DFT results

Li$_{2}$RaSi$_{2}$ (I4/mmm) / r2SCAN / E$_{f}$ -0.3 eV/atom
(PH3S)(PH3Se) (P1) / r2SCAN+D4 / E$_{f}$ 0.0 eV/atom
SrPb2TeO6 (Fm-3m) / r2SCANh / E$_{f}$ -1.6 eV/atom
CaGa (Cmcm) / r2SCAN / E$_{f}$ -0.5 eV/atom
Cs$_{2}$U$_{2}$O$_{7}$ (C2/m) / r2SCAN+U / E$_{f}$ -3.0 eV/atom [experiment: formation enthalpy -3225.5 kJ/mol (single crystal, 298.15 K, recalculated with revised auxiliary data, solution calorimetry)]
CuNiGa$_{4}$S$_{8}$ (P1) / r2SCAN / E$_{f}$ -0.7 eV/atom
Ti2Ta4Ni3 (I4/mcm) / r2SCAN / E$_{f}$ -0.2 eV/atom
Na2Ca8O9 (R-3m) / r2SCAN / E$_{f}$ -2.9 eV/atom
KCaBi (F-43m) / r2SCAN+rVV10 / E$_{f}$ -0.7 eV/atom
CrCl$_{3}$ (P6$_{3}$/mcm) / r2SCAN+U / E$_{f}$ -1.4 eV/atom [experiment: CrCl3 (phase not stated): formation enthalpy -556.5 kJ/mol, or -1.442 eV/atom (298 K)]
orthorhombic URe$_{2}$ / PBE / E$_{f}$ 0.0 eV/atom
SiTe2 (C222) / r2SCAN+rVV10 / E$_{f}$ -0.1 eV/atom
Sr2ZrNbO6 (P21/c) / r2SCAN / E$_{f}$ -3.3 eV/atom
Ge$_{2}$SiO$_{6}$ (C2) / PBE / E$_{f}$ -2.0 eV/atom
Li$_{2}$Mg$_{4}$NiMnO$_{8}$ (I4/mmm) / r2SCAN+rVV10 / E$_{f}$ -2.4 eV/atom
PbSiO3 (Pna21) / PBE / E$_{f}$ -2.2 eV/atom [experiment: PbSiO3 (phase not stated): formation enthalpy -1150.5 kJ/mol (298 K)]
RbF (R3m) / r2SCAN+rVV10 / E$_{f}$ -2.9 eV/atom [experiment: RbF (Fm-3m): formation enthalpy -131.8 kcal/mol (298 K)]
MnMoTeO$_{6}$ (P2$_{1}$2$_{1}$2) / r2SCAN+U+rVV10 / E$_{f}$ -1.7 eV/atom
Pr2MoO6 (I41/acd) / r2SCAN / E$_{f}$ -3.1 eV/atom
TlFe$_{2}$Se$_{2}$ (I4/mmm) / r2SCAN / E$_{f}$ -0.3 eV/atom
KCoAsO$_{4}$ (P6$_{3}$) / r2SCAN+U / E$_{f}$ -1.7 eV/atom
Fr$_{3}$Ra$_{2}$SbBr$_{4}$ (P-3m1) / r2SCAN+rVV10 / E$_{f}$ -1.8 eV/atom
AgVF$_{8}$ (P-1) / r2SCAN+U / E$_{f}$ -2.1 eV/atom
Cu$_{2}$GaBS$_{4}$ (I-42m) / HSE06 / E$_{f}$ -0.6 eV/atom
NaMn2F6 (P21/c) / r2SCAN / E$_{f}$ -2.9 eV/atom
CsCrBr$_{2}$Cl (Cc) / r2SCAN+U / E$_{f}$ -1.6 eV/atom
Ti$_{8}$W$_{3}$Rh$_{5}$ (Pm-3m) / r2SCAN / E$_{f}$ -0.6 eV/atom
NaCrTcO4 (Pm) / r2SCAN+U / E$_{f}$ -2.0 eV/atom
GdAgCuI5 (C2) / r2SCAN / E$_{f}$ -0.9 eV/atom
FeOsCl$_{6}$ (R-3) / r2SCAN+U / E$_{f}$ -0.8 eV/atom
cubic NH$_{4}$MnF$_{3}$ (P-43m) / r2SCAN+rVV10 / E$_{f}$ -1.6 eV/atom
ScVNi2Sn2 (P-4m2) / r2SCAN / E$_{f}$ -0.4 eV/atom